Simulation summary

crystal & space group & case & measured & theory & remark & result \\
\hline
Mn3Co8Si5 & Pm-3m & Ni substituting for Mn, 1 in 6 & - & r2SCAN & - & energy of substitution 0.88 eV \\
SnRu₂U₂ & P4/mbm & - & - & OFR2 & - & average DOS within approximately ±0.4 eV of the Fermi level 1.977 states/eV per atom \\
PdBa₂O₂F₂ & I4/mmm & substitutional rubidium on the barium site (Rb_Ba), 1 in 10 & - & r2SCAN & - & cell parameter a 4.128 Å; cell parameter along the c axis 14.26 Å; mean dopant–neighbour distance over the 8 closest atoms 2.886 Å; volume change per atom 0.304 % \\
half-Heusler GaLiSi(110) surface & - & 22.6 Å film & - & PET-OMat-S+D3(BJ) (machine-learned potential) & - & surface formation energy 1.10 J/m² \\
SrZnGa2 & Cmcm & (001) surface, 10.1 Å film & - & r2SCAN & - & average DOS within approximately ±0.2 eV of the Fermi level 0.640 states/eV per atom \\
Zn₂HgSe₂Te & P3m1 & - & - & PBEsol & - & heat of formation -0.42 eV atom⁻¹ \\
CoFe₅Mn₃ & Imm2 & - & - & PET-OMat-S (machine-learned potential) & - & heat of formation 0.05 eV atom⁻¹ \\
AgNiSc₂ & P4/mmm & - & - & r2SCAN & - & average DOS within approximately ±0.2 eV of the Fermi level 0.688 states/eV per atom; average vF 5.167 10⁵ m/s \\
TeAsCl & P3m1 & - & - & HSE06+D3(BJ) & doubtful: it includes the strain energy of another functional's geometry & heat of formation -0.32 eV atom⁻¹ \\
Ga₂Co₂Ge & P3̄m1 & substitutional tin on the gallium site (Sn_Ga), 1 in 12 & - & r2SCAN & - & cell parameter a 3.968 Å; cell parameter along the c axis 4.949 Å; mean dopant–neighbour distance over the 11 closest atoms 2.739 Å; volume change per atom 1.604 % \\
Rb$_2$NiCl$_5$ & I4mm & potassium incorporated on the rubidium sublattice, on 1 of 8 sublattice sites & - & WC & - & total magnetization of the cell 4 Bohr magnetons; largest local magnetic moment (spin contribution) 0.693 Bohr magnetons \\
Cu₂GeSe₃(100) surface & Cmc2₁ & 5.8 Å film & - & PBEsol & - & electron affinity (EA) 4.52 eV \\
ZnMgSr₂ & - & (110) film, about 8 Å thick & - & HSE06 & - & calculated bandgap 0.00 eV \\
TlCaTeI & - & substitutional selenium on the iodine site (Se_I) in a sheet, 1 in 9 & - & PBEsol & doubtful & electron affinity (EA) 5.72 eV \\
hafnon (HfSiO₄) & - & substitutional rhenium on the silicon site (Re_Si), 25% Re & undoped HfSiO4 (amorphous): band gap 6.0 eV & r2SCANh & doubtful & calculated widest gap in the density of states around EF 2.048 eV \\
Sr & Im3̄m & neutral hydrogen in an interstitial position (Hᵢ), 32-atom cell & - & PBEsol & - & average DOS within approximately ±0.4 eV of the Fermi level 1.333 states/eV per atom \\
Pt₂RuSc₃ & P4/mmm & - & - & PBEsol & - & atomic volume 16.7 Å3/atom \\
GaAl5N6 & Amm2 & - & - & PBEsol & - & cell parameter a 4.225 Å; b-axis lattice constant 3.306 Å; cell parameter along the c axis 17.18 Å \\
CdK₄Cl₆ & R3̄c & neutral vacant chlorine site (Va_Cl), 44-atom cell & - & r2SCAN & - & total magnetization of the cell 1 Bohr magnetons; largest local magnetic moment (spin contribution) 0.281 Bohr magnetons \\
InSc₄C₂S & P6̄m2 & substitutional silicon on the indium site (Si_In), 1 in 4 & - & r2SCAN+SOC & - & energy of substitution 0.52 eV \\
Hf₂ScN₃(101̄0) surface & P3̄m1 & 5.5 Å film & - & PET-OMat-S (machine-learned potential) & - & surface formation energy 2.66 J/m² \\
Y2CoIn8 & Cmmm & - & - & r2SCAN+rVV10+SOC & - & average DOS within approximately ±0.4 eV of the Fermi level 0.379 states/eV per atom \\
Al₃NiY₃Ge₂(101̄0) surface & P6̄2m & 6.0 Å film & - & optB86b-vdW & doubtful: it includes the strain energy of another functional's geometry & surface formation energy 1.38 J/m² \\
Cr3C2 & Cmcm & Mo substituting for Cr (site 2 of 2), 1 in 18 & - & r2SCAN & - & average DOS within approximately ±0.4 eV of the Fermi level 0.736 states/eV per atom \\